HSE06 ΔSCF on r²SCAN+rVV10 geometries run on amorphous InGaZnO4 with 6.9 OH groups/nm², surface Zn atom (bonded to 3 O, and to Cl of the adsorbate; 0.8 Å below the adsorbate-free surface's top heavy atom) beside intact adsorbed AlMe2Cl, coverage 0.86 × 10¹⁴ cm⁻² (remark: its lab check passed, but had no case like this; one small patch, and a learned potential made the glass; the surface is metastable, as it has a lower form; a bond of the surface opens) finished: core-level Zn 2p3/2 binding-energy shift (relative to the substrate's own line) = 0.70 eV